Calculated properties

We ran r²SCAN+rVV10 on the TiN/o-Hf0.5Zr0.5O2/TiN stack in short circuit ((001)-oriented Pca2_1 film, Ti-terminated (111) electrodes) (4 cation planes thick, ordered alloy, rock-salt TiN strained to fit the film, abrupt single-domain model, polarization counted from cubic fluorite, polarity named as it started, at the interface that the polarization points toward) (remark: not checked against measurements; the film didn't stay uniform, so its phase and any polarization are only the starting ones; the film reconstructed here) and found that its number of contacts per unit area between film O and electrode Ti atoms is 22.7 per nm², its shortest contact distance between film O and electrode Ti atoms is 2.08 Å, its average O(film)–Ti(electrode) contact distance is 2.18 Å, its number of contacts per unit area between film Hf and electrode Ti atoms is 12.6 per nm², its shortest contact distance between film Hf and electrode Ti atoms is 2.87 Å and its average Hf(film)–Ti(electrode) contact distance is 3.27 Å.